Calculated properties

Q: What does HLE16 give for the (100) facet of Ru-Al compound RuAl2 (Fddd) (3.5 Å thick layer) (remark: doubtful)?
A: The work function is 4.6 eV.

Q: What does HLE17 give for Bi_Se (site 1 of 5) in a sheet of NbW4S5Se5 (1/10 substitution) (remark: doubtful)?
A: The work function is 6.3 eV.

Task: estimate the r²SCAN result for the (100) facet of BaEu2NiO5 (barium europium nickel oxide) (Immm) (3.8 Å thick layer) (remark: doubtful: the cell isn't fully relaxed).
Answer: work function 3.4 eV

Task: estimate the GGA-PBEsol result for the (100) facet of Ti2IrGe2 (titanium iridium germanide) (P4/mnc) (9.6 Å thick layer).
Answer: work function 4.0 eV

Q: What does r²SCAN give for the (100) facet of TlFeS2 (thallium iron sulfide) (C2/m) (5.0 Å thick layer)?
A: The work function is 4.3 eV.

Task: estimate the r2SCAN+SOC result for the (110) facet of Sc-Hf-Ir-Pd compound ScHfIrPd (F-43m) (11.5 Å thick layer).
Answer: work function 3.9 eV

Task: estimate the WC result for the (11-20) facet of Hf3ZrBi2As2 (hafnium zirconium bismuth arsenide) (P3m1) (9.8 Å thick layer).
Answer: work function 3.9 eV

Q: What does GGA-PBEsol give for the (101) surface of Pd2Au2Al (I4/mmm) (8.6 Å film)?
A: The work function is 4.6 eV.